Simulation summary

According to ωB97M-V//ωB97X-D3(BJ), the complex of GeCl3CH3 with Ga(CH3)2Cl formed when GeCl4 and Ga(CH3)3 exchange ligands in the gas phase (singlet) (remark: not checked against measurements) has an enthalpy at 298 K relative to the separated reactants of -132.4 kJ/mol.
At the r2SCAN level, a Ga atom (with a share of the trapped electrons; neighbours O at 1.87, 1.88 and 1.96 Å; nearest metal Zn at 2.49 Å; 1.74 Å from the defect) at an O vacancy (charge 0; the missing O was bonded to 2 In, 1 Ga and 1 Zn; nearest metals Zn at 1.7 Å, Ga at 1.7 Å, In at 2.4 Å, In at 2.4 Å and Ga at 3.3 Å) in a-InGaZnO (In:Ga:Zn = 4:1:1) (remark: a learned potential made the glass) shows a gain of s electrons in the atom's sphere (relative to the same atom without the defect) of 0.08.
At the transition-state theory on rev-vdW-DF2//r2SCAN+rVV10 level, the etch step (*Si)(*SiF)SiF2 + H2O(g) → (*Si)SiF2(OH) + *SiHF (H2O breaking the Si-Si chain bond; once the site has reacted with 1 F2) on F-terminated Si(110) (one F per surface Si atom) (1.25 nm² cell) (remark: r2SCAN+rVV10 missed its lab check on barriers) shows a log10 of the rate of crossing the barrier in s⁻¹ (from the gas at 1 Torr, per free site, 25 °C) of -15.7, a log10 of the rate of crossing the barrier in s⁻¹ (from the gas at 1 Torr, per free site, 250 °C) of -8.2, a log10 of the rate of crossing the barrier in s⁻¹ (from the gas at 1 Torr, per free site, 600 °C) of -4.1, a log10 of the rate constant of crossing the barrier in s⁻¹ (from the adsorbed state, 25 °C) of -12.2, a log10 of the rate constant of crossing the barrier in s⁻¹ (from the adsorbed state, 250 °C) of -2.0 and a log10 of the rate constant of crossing the barrier in s⁻¹ (from the adsorbed state, 600 °C) of 3.4.
According to r2SCAN + harmonic transition-state theory, P_i diffusion in TaC in Fm-3m (at rest P takes a site of C and pushes that atom out) (remark: not checked against measurements; the small cell strains the interstitial, raising its energy; the small cell strains the saddle, raising its energy; most of the impurity would be trapped at vacancies, so a measured diffusivity would be lower; reaching this path from the most stable site may cost more) has a log10 of the diffusivity in m²/s (100 °C) of -44.8, a log10 of the diffusivity in m²/s (400 °C) of -28.2, a log10 of the diffusivity in m²/s (800 °C) of -20.6, an activation energy of diffusion (Arrhenius slope at 400 °C) of 2.75 eV and a log10 of the diffusion prefactor D0 in m²/s (400 °C) of -7.6.